Ag3Al4Au [I4mm, #107]
functional: DFT (PBEsol)
remark: doubtful: the cell and its end members may not have kept one structure
excess enthalpy over a mechanical mixture of P4/nmm AuAl and P4/nmm AgAl: 3.771 meV per atom